Computed values

When a Ga atom (neighbours O at 1.81, 1.87 and 1.87 Å; H at 1.59 Å; nearest metal Zn at 2.93 Å; 1.59 Å from the defect) at an O vacancy holding one H (charge -1; as H on metal; the missing O was bonded to 2 Ga and 1 Zn; nearest metals Ga at 1.8 Å, Ga at 1.8 Å, Zn at 2.4 Å, Zn at 3.0 Å and Zn at 3.3 Å) in amorphous Ga-Zn-O with Ga:Zn = 1:1 is calculated with r2SCAN ΔSCF (remark: not checked against measurements; a learned potential made the glass; metals trap two of the electrons; without the cell's charged background, about 0.2 eV higher per unit of positive charge), the ΔE_B(Ga 2p) with respect to the pristine-film Ga average is -0.59 eV.
When a Ga atom (bonded to 3 N at 1.98 to 2.00 Å; 0.0 Å from the defect's centre; 0.8 Å into the GaN from the interface at the Ga face (0001) of GaN) at a Ga dangling bond (backed by three N) (charge 0; spin moment 1 μB; 0.8 Å into the GaN from the interface at the Ga face (0001) of GaN) in a stack of Al2SiO5 on (0001)-oriented GaN is calculated with PBEsol ΔSCF on HSE06 geometries (remark: atoms' shifts narrowly missed their lab check; one small model of the interface; the mean of any spin-split line), the ΔE_B(Ga 2p) relative to the same atom in the defect-free system is 0.03 eV.